DFT results

Sc3B4 (space group R-3m) by r2SCAN+rVV10 => bulk modulus 140 GPa
CdHfN2 (space group P3m1) by r²SCAN => density 9.71 g/cm³, energy above competing phases 129 meV/atom, cohesive energy 5.22 eV/atom